Simulation summary

| formula | case | method | remark | Se 3d BE shift vs. pristine crystal [eV] | initial-state component of the selenium 3d XPS chemical shift, referenced to the defect-free host [eV] | final-state contribution to the Se 3d core-level shift relative to the perfect crystal [eV] |
|---|---|---|---|---|---|---|
| zinc selenide (ZnSe) | substitutional Li on the Zn site paired with a Se-site vacancy, charge +1, atom: Se with 3 Zn at 2.41 to 2.43 Å and 1 Li at 2.42 Å, 2.4 Å from the defect | r2SCAN ΔSCF | such values missed their lab check, which had only other elements | -0.09 | -0.21 | 0.12 |